Computed values

With N12, we obtain for LuNaO2 (P6_3/mmc) (at 2 GPa) a static dielectric constant ε_0 of 13.4.